## Si, N–Au complex (N_Si–Au_Si), charge +1, spin 1/2, about C1 symmetry, nucleus: Au with 3 Si at 2.42 to 2.44 Å, part of the defect, 2.42 Å from the atom with the most spin
HSE06 results
remark: transition-metal guests' couplings missed their lab check; the orbital term is left out, and may be large
isotropic HFCC of gold-197: -51.1 MHz
gold-197 anisotropic hf parameter b (A∥ = a + 2b): 19.8 MHz